{"formula": "InGaZnO4 in the amorphous phase", "case": "In atom (bonded to 6 O; 3.57 Å from the defect) at an O vacancy holding one H (charge -1; as H on metal; the missing O was bonded to 1 In and 3 Ga; nearest metals Ga at 2.0 Å, Ga at 2.2 Å, Ga at 2.5 Å, In at 2.5 Å and In at 2.9 Å)", "xc": "HSE06 on r2SCAN geometries", "remark": "such values missed their lab check, which had only other elements; a learned potential made the glass; metals trap two of the electrons, and in HSE06 such forms are almost never as stable as charge +1", "¹¹⁵In nuclear quadrupole coupling constant (C_Q) [MHz]": 220}
{"formula": "amorphous In-Ga-Zn-O (In:Ga:Zn = 1:2:1)", "case": "In atom (bonded to 6 O; to 5 O without the defect; 2.44 Å from the defect) at an O vacancy (charge 0; the missing O was bonded to 3 In and 1 Ga; nearest metals In at 1.3 Å, Ga at 2.0 Å, In at 2.4 Å, In at 2.5 Å and Zn at 3.1 Å)", "xc": "r2SCAN meta-GGA", "remark": "such values missed their lab check, which had only other elements; a learned potential made the glass", "¹¹⁵In nuclear quadrupole coupling constant (C_Q) [MHz]": 241, "quadrupole asymmetry parameter η": 0.19}
{"formula": "amorphous In-Ga-Zn-O (In:Ga:Zn = 4:1:1)", "case": "In atom (bonded to 6 O; 2.62 Å from the defect) at interstitial H (charge -1; as a hydroxyl; nearest metals Zn at 2.2 Å, In at 2.4 Å, In at 2.6 Å, Ga at 2.7 Å and Zn at 3.2 Å)", "xc": "r2SCAN meta-GGA", "remark": "such values missed their lab check, which had only other elements; a learned potential made the glass; the structure isn't a minimum in HSE06; metals trap two of the electrons, and in HSE06 such forms are almost never as stable as charge +1; includes a lasting rearrangement of the glass", "¹¹⁵In nuclear quadrupole coupling constant (C_Q) [MHz]": -162, "quadrupole asymmetry parameter η": 0.76}
{"formula": "In2O3 in the amorphous phase", "case": "In atom (bonded to 4 O and 1 H; to 5 O without the defect; 1.60 Å from the defect) at an O vacancy holding one H (charge +1; as H on metal; the missing O was bonded to 3 In; nearest metals In at 1.6 Å, In at 2.2 Å, In at 2.4 Å, In at 3.1 Å and In at 3.8 Å)", "xc": "HSE06 on r2SCAN geometries", "remark": "such values missed their lab check, which had only other elements; a learned potential made the glass; includes a lasting rearrangement of the glass", "¹¹⁵In nuclear quadrupole coupling constant (C_Q) [MHz]": 232}
{"formula": "amorphous In-Ga-Zn oxide (In:Ga:Zn = 3:1:2)", "case": "In atom (bonded to 4 O at 2.06 to 2.13 Å), defect-free, quenched sample 2", "xc": "r2SCAN meta-GGA", "remark": "such values missed their lab check, which had only other elements; a learned potential made the glass", "¹¹⁵In nuclear quadrupole coupling constant (C_Q) [MHz]": -208, "quadrupole asymmetry parameter η": 0.51}
{"formula": "amorphous In-Ga-Zn-O (In:Ga:Zn = 2:1:2)", "case": "In atom (bonded to 5 O at 2.07 to 2.20 Å), undefected host, quenched structure no. 4", "xc": "LAK on r2SCAN geometries", "remark": "such values missed their lab check, which had only other elements; a learned potential made the glass", "¹¹⁵In nuclear quadrupole coupling constant (C_Q) [MHz]": -135}
{"formula": "amorphous In-Ga-Zn oxide (In:Ga:Zn = 2:2:1)", "case": "In atom (bonded to 6 O at 2.13 to 2.33 Å), defect-free, quenched sample 1", "xc": "HSE06 on r2SCAN geometries", "remark": "such values missed their lab check, which had only other elements; a learned potential made the glass; the sign means little, as η is near 1", "¹¹⁵In nuclear quadrupole coupling constant (C_Q) [MHz]": -152}
{"formula": "amorphous In-Ga-Zn oxide (In:Ga:Zn = 5:1:3)", "case": "In atom (bonded to 5 O; 3.70 Å from the defect) at an O vacancy holding two H (charge +2; as one H on metal and a hydroxyl; the missing O was bonded to 3 In and 1 Ga; nearest metals Ga at 1.8 Å, In at 2.3 Å, In at 2.3 Å, In at 2.3 Å and In at 3.5 Å)", "xc": "r2SCAN meta-GGA", "remark": "such values missed their lab check, which had only other elements; a learned potential made the glass", "¹¹⁵In nuclear quadrupole coupling constant (C_Q) [MHz]": -295, "quadrupole asymmetry parameter η": 0.60}
{"formula": "amorphous In-Zn oxide (In:Zn = 1:1)", "case": "In atom (bonded to 5 O; to 6 O without the defect; 2.57 Å from the defect) at an O vacancy (charge +2; the missing O was bonded to 3 In and 1 Zn; nearest metals Zn at 2.1 Å, In at 2.4 Å, In at 2.6 Å, In at 2.7 Å and Zn at 2.8 Å)", "xc": "LAK on r2SCAN geometries", "remark": "such values missed their lab check, which had only other elements; a learned potential made the glass; the sign means little, as η is near 1", "¹¹⁵In nuclear quadrupole coupling constant (C_Q) [MHz]": -152}
{"formula": "amorphous In-Ga-Zn-O (In:Ga:Zn = 10:1:1)", "case": "In atom (bonded to 5 O; 2.54 Å from the defect) at interstitial H (charge +1; as a hydroxyl; nearest metals In at 2.5 Å, In at 2.7 Å, Ga at 2.7 Å, In at 2.8 Å and In at 2.9 Å)", "xc": "HSE06 on r2SCAN geometries", "remark": "such values missed their lab check, which had only other elements; a learned potential made the glass; includes a lasting rearrangement of the glass", "¹¹⁵In nuclear quadrupole coupling constant (C_Q) [MHz]": 276}
{"formula": "amorphous In-Ga-Zn-O (In:Ga:Zn = 2:1:1)", "case": "In atom (bonded to 5 O at 2.07 to 2.25 Å), undefected host, quenched structure no. 4", "xc": "r2SCAN with semicore states", "remark": "such values missed their lab check, which had only other elements; a learned potential made the glass", "¹¹⁵In nuclear quadrupole coupling constant (C_Q) [MHz]": -150}
{"formula": "amorphous In-Zn-O with In:Zn = 5:1", "case": "In atom (bonded to 6 O; to 5 O without the defect; 2.92 Å from the defect) at interstitial H (charge -1; as a hydroxyl; nearest metals Zn at 2.5 Å, In at 2.6 Å, In at 2.8 Å, In at 2.9 Å and In at 2.9 Å)", "xc": "HSE06 on r2SCAN geometries", "remark": "such values missed their lab check, which had only other elements; a learned potential made the glass; it may ionize in a larger cell; metals trap two of the electrons, and in HSE06 such forms are almost never as stable as charge +1; includes a lasting rearrangement of the glass", "¹¹⁵In nuclear quadrupole coupling constant (C_Q) [MHz]": -202}
{"formula": "amorphous In-Ga-O with In:Ga = 1:1", "case": "In atom (bonded to 5 O; 3.37 Å from the defect) at interstitial H (charge -1; as a hydroxyl; nearest metals Ga at 2.3 Å, In at 2.5 Å, In at 2.8 Å, In at 3.1 Å and In at 3.4 Å)", "xc": "r2SCAN meta-GGA", "remark": "such values missed their lab check, which had only other elements; a learned potential made the glass; metals trap two of the electrons, and in HSE06 such forms are almost never as stable as charge +1; includes a lasting rearrangement of the glass", "¹¹⁵In nuclear quadrupole coupling constant (C_Q) [MHz]": 213, "quadrupole asymmetry parameter η": 0.54}
{"formula": "amorphous In-Ga-O with In:Ga = 3:1", "case": "In atom (bonded to 5 O at 2.04 to 2.20 Å), undefected host, quenched structure no. 4", "xc": "LAK on r2SCAN geometries", "remark": "such values missed their lab check, which had only other elements; a learned potential made the glass", "¹¹⁵In nuclear quadrupole coupling constant (C_Q) [MHz]": -146}
{"formula": "amorphous In-Zn oxide (In:Zn = 2:1)", "case": "In atom (neighbours O at 2.07, 2.11, 2.13, 2.21, 2.24 and 2.35 Å; nearest metal Zn at 3.06 Å; 2.6 Å from the defect) at interstitial H (charge +1; as a hydroxyl; nearest metals Zn at 2.3 Å, In at 2.6 Å, In at 2.6 Å, Zn at 2.6 Å and In at 2.9 Å)", "xc": "LAK on r2SCAN geometries", "remark": "such values missed their lab check, which had only other elements; a learned potential made the glass", "¹¹⁵In nuclear quadrupole coupling constant (C_Q) [MHz]": 211, "quadrupole asymmetry parameter η": 0.61}
{"formula": "amorphous In-Ga-Zn oxide (In:Ga:Zn = 3:2:1)", "case": "In atom (bonded to 5 O at 2.07 to 2.19 Å), defect-free, quenched sample 1", "xc": "LAK on r2SCAN geometries", "remark": "such values missed their lab check, which had only other elements; a learned potential made the glass", "¹¹⁵In nuclear quadrupole coupling constant (C_Q) [MHz]": 191}
{"formula": "amorphous In-Ga oxide (In:Ga = 2:1)", "case": "In atom (bonded to 6 O at 2.08 to 2.35 Å) (the higher in coupling of 2 such), defect-free, quenched sample 2", "xc": "r2SCAN with semicore states", "remark": "such values missed their lab check, which had only other elements; a learned potential made the glass", "¹¹⁵In nuclear quadrupole coupling constant (C_Q) [MHz]": 216}
{"formula": "amorphous In-Ga-Zn oxide (In:Ga:Zn = 1:1:2)", "case": "In atom (bonded to 6 O; 3.34 Å from the defect) at interstitial H (charge -1; as H on metal; nearest metals Ga at 1.6 Å, Zn at 1.9 Å, Zn at 2.3 Å, In at 3.0 Å and Zn at 3.2 Å)", "xc": "LAK on r2SCAN geometries", "remark": "such values missed their lab check, which had only other elements; a learned potential made the glass; usually not the lowest form at this charge; includes a lasting rearrangement of the glass", "¹¹⁵In nuclear quadrupole coupling constant (C_Q) [MHz]": -249}
{"formula": "amorphous In-Ga-Zn-O (In:Ga:Zn = 4:2:3)", "case": "In atom (bonded to 5 O at 2.04 to 2.20 Å), undefected host, quenched structure no. 3", "xc": "r2SCAN meta-GGA", "remark": "such values missed their lab check, which had only other elements; a learned potential made the glass", "¹¹⁵In nuclear quadrupole coupling constant (C_Q) [MHz]": -200, "quadrupole asymmetry parameter η": 0.88}
{"formula": "amorphous In-Ga-Zn-O (In:Ga:Zn = 3:1:1)", "case": "In atom (bonded to 5 O; 3.89 Å from the defect) at interstitial H (charge -1; as H on metal; nearest metals Ga at 1.6 Å, Ga at 2.1 Å, Ga at 3.1 Å, In at 3.2 Å and In at 3.2 Å)", "xc": "HSE06 on r2SCAN geometries", "remark": "such values missed their lab check, which had only other elements; a learned potential made the glass; usually not the lowest form at this charge", "¹¹⁵In nuclear quadrupole coupling constant (C_Q) [MHz]": 190}
{"formula": "amorphous In-Zn-O with In:Zn = 1:2", "case": "In atom (bonded to 6 O at 2.13 to 2.34 Å), undefected host, quenched structure no. 1", "xc": "r2SCAN meta-GGA", "remark": "such values missed their lab check, which had only other elements; a learned potential made the glass", "¹¹⁵In nuclear quadrupole coupling constant (C_Q) [MHz]": -78, "quadrupole asymmetry parameter η": 0.20}